According to r2SCAN+rVV10, monoclinic MoHS [No. 11] has an Im ε_inter at ħω = 0.5 eV of 4.5, an Im ε_inter at ħω = 0.75 eV of 10, an Im ε_inter at ħω = 1 eV of 10, an Im ε_inter at ħω = 1.25 eV of 7.2, an Im ε_inter at ħω = 1.5 eV of 5.3 and an Im ε_inter at ħω = 2 eV of 6.0. At the HSE06 hybrid DFT level, SrCa2NpN4 [Imma] shows a calculated minimum direct band gap of 2.19 eV. According to r2SCAN meta-GGA, hexagonal MgNi2Sn [No. 194] has a magnitude of the Ni quadrupole coupling constant of 3.45 MHz, a highest nuclear quadrupole resonance frequency of nickel of 1.72 MHz, a V_zz(Sn) of -12.6 ×10²¹ V/m² and a (V_xx − V_yy)/V_zz at the Sn site of 0.00. According to r2SCAN+U, tetragonal Rb2CoV2O7 [No. 113] has a magnetisation μ_0M of 0.16 T.